First-principles data

NbWS4 (Cm), V substituting for Nb (site 1 of 2), 1 in 6 / r2SCAN+D3(BJ) / a-axis lattice constant: 5.610 Å / length of lattice vector b: 3.239 Å / c: 24.49 Å / average distance from the impurity site to the 6 nearest atoms: 2.391 Å / change in average atomic volume: -0.106 %
intermetallic Ta4W3Mo4(100) slab (C2/m), t_film = 14.3 Å / GGA-PBEsol / DOS within ~0.2 eV of EF: 0.756 states/eV per atom
AlB2-type NbB2 (P6/mmm), Au substituting for Nb, 1 in 8 / HSE06 (remark: doubtful: it includes the strain energy of another functional's geometry) / substitutional energy: 6.0 eV
K3Na3Nb8P5O35 (R32), F substituting for O (site 6 of 7), 1 in 35 / GGA-PBEsol / a-axis lattice constant: 9.019 Å / c: 30.69 Å / avg. dopant–NN distance: 1.635 Å / change in average atomic volume: 1.010 %